DFT results

Task: estimate the B3LYP-D4/C-PCM result for the breaking of the Si–O bond of Si(OH)2–O by HF accompanied by HCl in aqueous solution, in the Si(OH)2O(SiH2O) ring representing strained SiO2 (microsolvated by 3 additional H2O, c(preassociated etchant) = 1 mol/L, associative path) (remark: this method missed its lab check).
Answer: Gibbs free energy at 25 °C of the upper point relative to the lower point (points taken from the ωB97M-V barrier) 22.7 kJ/mol

Q: What does B3LYP-D4/C-PCM give for Si–Ge bond oxidation in SiH2(GeH3)-GeH3 (SiGe cluster model) by aqueous H2O2 (1 extra explicit H2O, 1 M etchant, one-step oxidation) (remark: this method missed its lab check; ωB97M-V's barriers for Ge and SiGe are far above those from measured etch rates)?
A: The Gibbs free energy at 25 °C of the upper point relative to the lower point (points taken from the ωB97M-V barrier) is 146.6 kJ/mol.

Q: What does B3LYP-D4/C-PCM give for the wet-etch reaction in which aqueous OH⁻ breaks the Si-Si bond of silicon modeled as a SiF3-SiH2SiH3 cluster (plus 3 explicit H2O, etchant conc. 1 M, proceeding associatively) (remark: this method missed its lab check)?
A: The Gibbs free energy at 25 °C of the upper point relative to the lower point (points taken from the ωB97M-V barrier) is 79.7 kJ/mol.

Q: What does B3LYP-D4/C-PCM give for the aqueous cleavage of the Ti-N bond of Ti(OOH)(OH)2-NHTi(OH)3 (a cluster model of titanium nitride in peroxide) by OH⁻ (3 additional explicit water molecules, 1 M etchant, hydrolysis) (remark: this method missed its lab check; the metal has fewer neighbors than in many solids, so may react far more easily than its film; the metal may hold too few waters; ωB97M-V's barriers on metals are below measured ones; forms with a further bridge, which can be much lower, were left out)?
A: The Gibbs free energy at 25 °C of the upper point relative to the lower point (points taken from the ωB97M-V barrier) is 24.3 kJ/mol.

Q: What does B3LYP-D4/C-PCM give for the aqueous oxidation of the Si-Si bond of SiF2-Si on an edge of a ten-atom cage cut from silicon and capped with H, as on a (100) face (a cluster model of silicon) by H2O2 with NH3 (3 further explicit waters, etchant at 1 mol/L, its parts already together, multistep oxidation) (remark: this method missed its lab check)?
A: The Gibbs free energy at 25 °C of the upper point relative to the lower point (points taken from the ωB97M-V barrier) is 41.8 kJ/mol.

Q: What does B3LYP-D4/C-PCM give for H3PO4-assisted hydrolysis of the Si–O bond in Si(CH3)F2-OSiH3 (a low-k organosilicate cluster model) in aqueous solution (plus 3 explicit H2O, etchant conc. 1 M, proceeding associatively) (remark: this method missed its lab check)?
A: The Gibbs free energy at 25 °C of the upper point relative to the lower point (points taken from the ωB97M-V barrier) is 64.3 kJ/mol.

Task: estimate the B3LYP-D4/C-PCM result for the reaction of the OH⁻ anion with Hf(OH)3–OHf(OH)3 (model compound for HfO2) that cleaves the Hf–O linkage in water (6 additional explicit water molecules, 1 M etchant, hydrolysis) (remark: this method missed its lab check; the metal has fewer neighbors than in many solids, so may react far more easily than its film; the metal may hold too few waters; ωB97M-V's barriers on metals are below measured ones; forms with a further bridge, which can be much lower, were left out).
Answer: Gibbs free energy at 25 °C of the upper point relative to the lower point (points taken from the ωB97M-V barrier) 52.7 kJ/mol

Task: estimate the B3LYP-D4/C-PCM result for the cleavage of the Si–C bond in SiF3-CH2Si(OH)3 (model cluster for SiC or SiCO) by aqueous HF2⁻ (plus 3 explicit H2O, etchant conc. 1 M, proceeding associatively) (remark: this method missed its lab check).
Answer: Gibbs free energy at 25 °C of the upper point relative to the lower point (points taken from the ωB97M-V barrier) 122.4 kJ/mol

Task: estimate the B3LYP-D4/C-PCM result for the aqueous oxidation of the Si-Ge bond of SiH2(GeH3)-GeH3 (a cluster model of SiGe) by Cl2 (3 further explicit waters, etchant at 1 mol/L, one-step oxidation) (remark: this method missed its lab check; ωB97M-V's barriers for Ge and SiGe are far above those from measured etch rates).
Answer: Gibbs free energy at 25 °C of the upper point relative to the lower point (points taken from the ωB97M-V barrier) 83.6 kJ/mol

Task: estimate the B3LYP-D4/C-PCM result for the aqueous cleavage of the Si-Cl bond of SiH(SiH3)2-Cl (a cluster model of silicon after a halogen's etch) by HF2⁻ (3 further explicit waters, etchant at 1 mol/L, associative path) (remark: this method missed its lab check; rough, as its top isn't a saddle).
Answer: Gibbs free energy at 25 °C of the upper point relative to the lower point (points taken from the ωB97M-V barrier) 35.8 kJ/mol

Q: What does B3LYP-D4/C-PCM give for the aqueous cleavage of the Ta-O bond of TaO(OH)2-OTaO(OH)2 (a cluster model of Ta2O5) by H3PO4 (4 further explicit waters, etchant at 1 mol/L, a path on which the metal first binds the new group) (remark: this method missed its lab check; the metal has fewer neighbors than in many solids, so may react far more easily than its film; the metal may hold too few waters; ωB97M-V's barriers on metals are below measured ones; forms with a further bridge, which can be much lower, were left out)?
A: The Gibbs free energy at 25 °C of the upper point relative to the lower point (points taken from the ωB97M-V barrier) is 62.4 kJ/mol.

Q: What does B3LYP-D4/C-PCM give for the Ge(GeH3)2(OH)-GeH3/H2O etch reaction (germanium cluster model, Ge-Ge bond breaking, NH3-assisted, aqueous) (plus 3 explicit H2O, etchant conc. 1 M, proceeding associatively) (remark: this method missed its lab check; ωB97M-V's barriers for Ge and SiGe are far above those from measured etch rates)?
A: The Gibbs free energy at 25 °C of the upper point relative to the lower point (points taken from the ωB97M-V barrier) is 115.0 kJ/mol.